DFT results

According to LAK on r2SCAN geometries, an O atom (bonded to 3 In; 3.09 Å from the defect) at an O vacancy holding one H (charge -1; as H on metal; the missing O was bonded to 1 In and 2 Ga; nearest metals Ga at 1.6 Å, In at 1.6 Å, Ga at 2.2 Å, In at 3.1 Å and Ga at 3.6 Å) in amorphous InGaZnO4 generated with a cooling rate of 3 K/ps (remark: such values missed their lab check; a learned potential made the glass; metals trap two of the electrons, and in HSE06 such forms are almost never as stable as charge +1) has a quadrupole coupling C_Q of ¹⁷O of 4.77 MHz. At the transition-state theory on ωB97M-V//r2SCAN+rVV10 level, the reaction O-H* + ZrCp(NMe2)3 → O-Zr(NMe2)3* + CpH (ZrCp(NMe2)3 = (cyclopentadienyl)tris(dimethylamido)zirconium) on amorphous SiO2 with 4.1×10¹⁴ OH/cm² (1.45 nm² supercell, gas pressure 10 Pa) (remark: r2SCAN+rVV10 missed its lab check on sticking probabilities; a lower path may exist; one patch of a glass that a learned potential made; the saddle may be that of another motion; the slab has a lower form; with estimated vibrations) shows a log10 of the rate constant of the reaction from the adsorbed state in s⁻¹ (250 °C) of -1.3. At the optB88-vdW//rev-vdW-DF2 level, decomposition of adsorbed CH3CC(O)CHC to adsorbed CH3C and adsorbed CCHCO on the Ru(0001) surface (remark: not checked against measurements) shows a reaction energy (each species adsorbed separately) of -0.77 eV. At the r2SCAN with HSE06 band edges level, interstitial Mo (Mo(i)) in m-hafnium dioxide (remark: a lower state may be missing; a further charge may be stable; the carriers may be the host's own; a charge may not be stable) shows a highest stable charge of 6 e. At the ωB97M-V/SMD//B3LYP-D4 level, the aqueous cleavage of the Si-N bond of Si(OH)3-N(CH3)2 (a cluster model of SiCN) by HF with H3O⁺ (3 further explicit waters, etchant at 1 mol/L, its parts already together, associative path) (remark: this method missed its lab check; ωB97M-V's Si-N barriers are far below those from measured etch rates) shows a Gibbs energy barrier at 25 °C (largest rise from the reactants or any minimum reached first) of 32.5 kJ/mol and a log10 of the Eyring rate per bond in s⁻¹ (25 °C, 1 mol/L of preassociated etchant) of 7.1. At the r2SCAN+rVV10 level, pseudomorphic Ti on bare ZrN(100) (2 monolayers) shows a work function of 3.32 eV, a shortest distance from the first layer to substrate N of 2.06 Å, a magnitude of the top layer's Hirshfeld spin moment per atom of 0.00 μB and a top layer's d-band centre relative to the Fermi level of 1.06 eV.